| compound | system | theory | remark | NQCC C_Q for Ga-71 [MHz] | quadrupolar asymmetry parameter ηQ |
|---|---|---|---|---|---|
| low-density a-InGaZnO₄ (ρ = 5.53 g/cm³) | Ga atom (bonded to 4 O; to 5 O without the defect; 3.71 Å from the defect) at an O vacancy holding two H (charge 0; as two H on metals; the missing O was bonded to 3 In and 1 Ga; nearest metals Ga at 1.9 Å, In at 2.3 Å, In at 2.4 Å, In at 2.8 Å and In at 3.6 Å) | r²SCAN | such values missed their lab check; a learned potential made the glass; includes a lasting rearrangement of the glass | 14.5 | 0.64 |